First-principles data

Q: What does DFT (PBEsol) give for tetragonal Fe<sub>2</sub>Pd<sub>3</sub>Ag<sub>3</sub> (P4mm)?
A: The net magnetization is 1.0 μB/atom.

Q: What does DFT (PBEsol) give for orthorhombic CdMnGeO<sub>4</sub> (Imma) (under biaxial strain of +1.2% in the (001) plane)?
A: The net magnetization is 0.0 μB/atom.

Q: What does hybrid DFT (HSE06) give for trigonal Zn<sub>2</sub>NiO<sub>3</sub> (P-3m1) (under biaxial strain of -3% in the (0001) plane)?
A: The net magnetization is 0.0 μB/atom.

Q: What does DFT (PBE) give for Fe2N (P-31m)?
A: The net magnetization is 1.0 μB/atom.
When Fe2N (ζ, Pbcn) is measured, the saturation moment per atom is 0.033 μB (0 K).

Q: What does DFT-LDA give for beta-NiZn (Pm-3m) (at the lattice parameters of NiMn)?
A: The net magnetization is 0.0 μB/atom.

Q: What does DFT-LDA give for trigonal PdNi (P-3m1)?
A: The net magnetization is 0.5 μB/atom.

Q: What does DFT (PBEsol) give for tetragonal Cr<sub>4</sub>MnFeB<sub>4</sub> (P4/m) (at the lattice parameters of Mo<sub>4</sub>MnFeB<sub>4</sub>)?
A: The net magnetization is 0.5 μB/atom.

Task: estimate the DFT-LDA result for CaCuV4O12 (P-1) (+1.5% biaxial strain in the (001) plane, other dimensions held).
Answer: net magnetization 0.0 μB/atom

Q: What does SCAN give for orthorhombic VNbO<sub>4</sub> (Cmmm)?
A: The net magnetization is 0.3 μB/atom.

Q: What does DFT (PBE) give for WNi2Al (Fm-3m) (on the lattice of WRu2Al)?
A: The net magnetization is 0.0 μB/atom.

Q: What does optB88-vdW give for Co3Ge2 (P-6m2) (+0.75% uniaxial strain along [0001])?
A: The net magnetization is 0.4 μB/atom.

Task: estimate the rev-vdW-DF2 result for monoclinic MnPS<sub>3</sub> (C2/m) (under biaxial strain of +2% in the (001) plane).
Answer: net magnetization 0.0 μB/atom

Q: What does DFT (PBEsol) give for monoclinic Na<sub>2</sub>IrO<sub>3</sub> (C2/m) (ε_[010] = +1.2%, uniaxial)?
A: The net magnetization is 0.2 μB/atom.

Q: What does DFT-LDA give for hexagonal Hf<sub>3</sub>Co<sub>3</sub>GeSi<sub>2</sub> (P-6) ([11-20], [0001] shear strain component = +6.75%)?
A: The net magnetization is 0.0 μB/atom.

Task: estimate the HSE03 result for PdCrO2 (C2/m).
Answer: net magnetization 0.0 μB/atom

Task: estimate the r²SCAN+rVV10 result for Hf2WVO8 (Cmmm) (+2% biaxial strain in the (100) plane).
Answer: net magnetization 0.3 μB/atom

Q: What does DFT (PBE) give for Fe4PbGe6 (I-42m)?
A: The net magnetization is 0.2 μB/atom.

Q: What does PBEsol+U give for a sheet of CrGaS2I2?
A: The net magnetization is 0.5 μB/atom.

Task: estimate the DFT (PBE) result for Fe2PtNi (P3m1) (on the lattice of Ru2PtNi).
Answer: net magnetization 1.7 μB/atom

Q: What does SCAN give for a 2D sheet of CrBr<sub>3</sub>?
A: The net magnetization is 0.8 μB/atom.

Q: What does LAK give for Fe2CoNi (P3m1)?
A: The net magnetization is 2.0 μB/atom.

Task: estimate the WC result for orthorhombic Ru<sub>2</sub>CoCu (Pmm2).
Answer: net magnetization 0.4 μB/atom

Task: estimate the DFT (PBE) result for Lu5Fe15C4 (P4/mmm).
Answer: net magnetization 0.8 μB/atom

Q: What does DFT (PBE) give for bcc Fe (Im-3m)?
A: The net magnetization is 2.2 μB/atom.
Experiment gives it a saturation moment per atom of 2.22 μB (bulk).